DFT results

| crystal | symmetry | system | theory | result |
|---|---|---|---|---|
| Ca4GeTe3S2 | P1 | - | r2SCAN | onset of strong absorption (10 per μm) 2.849 eV; reflectance at 589 nm 25.12 %; extinction coefficient at 589 nm 0.000; refractive index at 193 nm 1.736; extinction coefficient at 193 nm 1.851 |
| akimotoite (MgSiO3) | R-3 | Re substituting for Mg, 1 in 14 | BLYP | net spin moment of the cell 1 μB |